First-principles data

pristine Mo(110), surface Mo atom (bonded to 10 Mo, and to C of the adsorbate; level with the adsorbate-free surface's top heavy atom; one of 4 alike) beside the adsorbed product of the step AlMe2* → AlMe* + Me* (earlier: AlMe3 monomer dissociates at its bond to Me), surface coverage 0.89 nm⁻²
functional: RPBE ΔSCF on r²SCAN+rVV10 geometries
remark: its lab check passed, but had no case like this; the product may have lower forms
Mo 3d5/2 core-electron binding energy (CEBE) from E<sub>F</sub> on a scale anchored to one measured line: 227.74 eV
ΔE<sub>B</sub>(Mo 3d5/2) relative to the substrate line: -0.15 eV